Computed values

Calculations on a 2D sheet of zirconium disulphide with PBE+rVV10L yield an electron affinity of 5.32 eV.
With GGA-PBE, we obtain for chalcopyrite silver aluminium diselenide (I-42d, No. 122) a calculated E_gap of 1.10 eV. Experiment gives AgAlSe2 (I-42d) a band gap of 2.55 eV (chalcopyrite).
Calculations on Ga2AlBN2As2 (Pm) (1 + 1 superlattice) with GGA-PBEsol yield a mean nearest-neighbor distance d_NN(Al) of 1.862 Å and a mean nearest-neighbor distance d_NN(B) of 1.564 Å.
Calculations on PdPtAu2 (P-6m2, No. 187) (4 + 4 superlattice) with AM05 yield an average DOS within approximately ±0.4 eV of the Fermi level of 0.613 states/eV per atom.
With HSE06 hybrid DFT, we obtain for ordered Mg0.5Cd0.25Zn0.25Se0.5S0.5 (Cm, No. 8) (4 + 4 superlattice) a calculated E_gap of 1.46 eV.
With PET-MAD-S 1.6+D3(BJ) (machine-learned potential), we obtain for a sheet of WSeTe (two layers, turned 180°, Te over a hollow) an interlayer binding energy E_b of the two sheets of 0.426 J/m2.
Calculations on a sheet of InS (two layers, turned 180°, S over a hollow) with r2SCAN+D3(BJ) yield an electron affinity of 4.61 eV.
Calculations on a 2D sheet of WSTe (two layers, turned 180°, S over a hollow) with GGA-PBEsol (remark: doubtful: the gap is so narrow that the bands may be crossed or inverted) yield a calculated smallest direct gap of 0.448 eV.
With PBE+D3(BJ), we obtain for a 2D sheet of NbNI (two layers, turned 180°, I over I) a lattice parameter a of 3.349 Å, an average nearest-neighbor distance of 2.352 Å, a thickness between the outermost atoms of 20.32 Å and a center-to-center interlayer distance of 12.08 Å.
With GGA-PBE, we obtain for YTaSi2 (Pmc21, No. 26) an average DOS within approximately ±0.4 eV of the Fermi level of 0.339 states/eV per atom.
Calculations on ThCr2Si2-type SrCo2P2 (I4/mmm) with DFT-LDA yield an average DOS within approximately ±0.4 eV of the Fermi level of 0.750 states/eV per atom, a DOS spin polarization near E_F of 11.15 % and a maximum site-projected spin moment of 0.333 μB.
With GGA-PBE, we obtain for TaWSiGe (Pmm2, No. 25) (1 + 1 superlattice) a theoretical density of 11.99 g/cm3, an average nearest-neighbor distance of 2.589 Å, a lattice parameter a of 3.088 Å, a cell parameter along the b axis of 7.621 Å, a cell length c of 5.477 Å and a mean bond length at the W site for 6-fold coordination of 2.575 Å.
Calculations on a sheet of CrPCl with vdW-DF-C09 (remark: doubtful) yield an ionization potential (IP) of 6.35 eV.
With GGA-PBEsol, we obtain for TaSbNb2C2S2 (Pmm2, No. 25) (1 + 1 superlattice) a mean bond length at the Sb site for 6-fold coordination of 2.838 Å.
With GGA-PBE, we obtain for FeCoB2 (Pmma, No. 51) (1 + 1 superlattice) a magnetic moment per atom of 0.20 μB per atom.
With GGA-PBE, we obtain for AlGaNP (Pc, No. 7) (2 + 2 superlattice) an E_form of -0.43 eV/atom.
Calculations on cubic Laves phase HfCo2 with GGA-PBE yield an average DOS within approximately ±0.4 eV of the Fermi level of 1.252 states/eV per atom and a DOS spin polarization near E_F of -40.78 %.
With MACE-MPA-0 (machine-learned potential), we obtain for PdCo4 (C2/m, No. 12) an E_form of 0.06 eV/atom.
With GGA-PBE, we obtain for AlB2-type TiB2 (P6/mmm) a calculated E_gap of 0.00 eV. As measured, it has a band gap of 0 eV (a metal, no gap).
Calculations on Sc2ZrAs2Se2 (Pmmm, No. 47) with GGA-PBEsol yield a volume per atom of 21.9 Å³/atom.
Calculations on tin monocarbide (P63mc, No. 186) with HSE06 hybrid DFT yield a calculated E_gap of 1.53 eV.
With MACE-MPA-0 (machine-learned potential), we obtain for HfSnGeSiO8 (Cmmm, No. 65) (2 + 2 superlattice) a Voigt–Reuss–Hill shear modulus of 115.2 GPa, an aggregate Young's modulus Y (VRH) of 292.1 GPa, a VRH Poisson's ratio of 0.268, a v_L (polycrystal) of 7.291 km s⁻¹, a transverse acoustic velocity v_T in polycrystalline form of 4.107 km s⁻¹ and a Debye temperature Θ_D from the average sound velocity of 618.2 K.
With GGA-PBE, we obtain for iron diantimonide (Pnnm, No. 58) a magnetic moment per atom of 0.31 μB per atom.
Calculations on ordered Hf0.5Zr0.5PdSn (P-4m2, No. 115) (2 + 2 superlattice) with HSE06@PBE yield a calculated E_gap of 0.48 eV.
Calculations on SrCaNCl (R3m, No. 160) with r2SCAN+rVV10 yield an electron effective mass m* of 0.55 m₀.
Calculations on ordered Cd0.25Zn0.75Se0.5Te0.5 (P3m1, No. 156) with r2SCAN meta-GGA yield an electron effective mass m* of 0.11 m₀.
With GGA-PBE, we obtain for ordered Ba0.5Sr0.5ZrO3 (P4/mmm, No. 123) an electron effective mass m* of 0.47 m₀.
Calculations on a 2D sheet of SnZnSe2 with HSE03 (remark: doubtful) yield an electron affinity of 4.83 eV.
Calculations on a sheet of GaS (two layers, turned 180°, S over a hollow) with r2SCAN+D3(BJ) yield an electron affinity of 3.83 eV.
Calculations on LaLuY2O6 (P3m1, No. 156) (1 + 1 superlattice) with GGA-PBEsol (remark: doubtful) yield an electron effective mass m* of 1.66 m₀.
With GGA-PBEsol, we obtain for CdB (P63/mmc) a volume per atom of 14.8 Å³/atom.
Calculations on marcasite ferrous disulfide (Pnnm, No. 58) with TASK yield a calculated E_gap of 1.27 eV.